- rhombohedral Sc3Fe8Al (R3m, No. 160): DFT (r2SCAN) enthalpy of formation -0.15 eV/atom